Formula; System; Theory; Remark; Result
first-order saddle point on the gas-phase addition pathway from RuO4 + H2 to RuH(O)3(OH); singlet pathway; ωB97X-D3(BJ); -; "imag. freq. (abs. value) 2150 cm⁻¹; Ru–H bond length (additional bond between the reactants) 1.90 Å; Mayer bond index of the additional Ru–H bond joining the two reactants 0.20; net Hirshfeld charge on the first reactant moiety -0.01 e"
the transition state of the gas-phase abstraction PtCl2(CO)2 + CH3 → PtCl(CO)2 + CH3Cl; doublet path; ωB97X-D3(BJ); -; "imag. freq. (abs. value) 488 cm⁻¹; net Hirshfeld charge on the first reactant moiety -0.07 e; sum of atomic spin populations over the first reactant 0.41"
transition state of the gas-phase reaction HfCp2Cl2 + SiH(OSiH3)3 → HfHCp2Cl + SiCl(OSiH3)3; "singlet path; second reactant: a molecular model of a hydride; surface modeled: silica"; ωB97X-D3(BJ); -; "imag. freq. (abs. value) 77 cm⁻¹; net Hirshfeld charge on the first reactant moiety 0.11 e"
transition state of the gas-phase silylation Ni(tmeda)Cl2 + Si2H6 → Ni(tmeda)(SiH3)Cl + SiH3Cl; "triplet path; tmeda: tetramethylethylenediamine"; ωB97X-D3(BJ); -; "imag. freq. (abs. value) 226 cm⁻¹; Ni–Si bond length (additional bond between the reactants) 2.42 Å; Mayer bond index of the additional Ni–Si bond joining the two reactants 0.38; Ni–H bond length (additional bond between the reactants) 1.88 Å; Mayer bond index of the additional Ni–H bond joining the two reactants 0.20; net Hirshfeld charge on the first reactant moiety 0.09 e"
transition state of the gas-phase reaction CoCp2 + Si(OH)4 → Co(OSi(OH)3)Cp + CpH; "quartet path; second reactant: a molecular model of a silanol, in a model with no Si-H; surface modeled: silica"; ωB97X-D3(BJ); -; "imag. freq. (abs. value) 1193 cm⁻¹; net Hirshfeld charge on the first reactant moiety 0.12 e; sum of atomic spin populations over the first reactant 2.93"
transition state of the gas-phase reaction MoO2Br2 + C6H5OH → MoO(OC6H5)(OH)Br2; "singlet path; second reactant: a molecular model of a phenolic hydroxyl; surface modeled: an oxidised carbon mask, or a resist"; ωB97X-D3(BJ); -; "imag. freq. (abs. value) 1384 cm⁻¹; net Hirshfeld charge on the first reactant moiety 0.01 e"
transition state of the gas-phase reaction Hf(CH3O)3Cp + HOSiH2OSiH2OH → Hf(OSiH2OSiH2OH)(CH3O)3 + CpH; "singlet path, step 1 of 2; path: direct proton transfer from the second OH; second reactant: a molecular model of a pair of neighbouring silanols; surface modeled: silica"; ωB97X-D3(BJ); -; "imag. freq. (abs. value) 1244 cm⁻¹; Hf–O bond length (additional bond between the reactants) 2.16 Å; Mayer bond index of the additional Hf–O bond joining the two reactants 0.53; net Hirshfeld charge on the first reactant moiety 0.00 e"
transition state of the gas-phase reaction HfCpCl3 + SiH3OSiOSiH3 → Hf(SiCl(OSiH3)2)CpCl2; "singlet path, step 1 of 2; second reactant: a molecular model of a twofold Si, which is a silylene; surface modeled: silica"; ωB97X-D3(BJ); another of the model's groups binds in the highest saddle, which may lie too low; "imag. freq. (abs. value) 72 cm⁻¹; Hf–O bond length (additional bond between the reactants) 2.26 Å; Mayer bond index of the additional Hf–O bond joining the two reactants 0.36; net Hirshfeld charge on the first reactant moiety 0.06 e"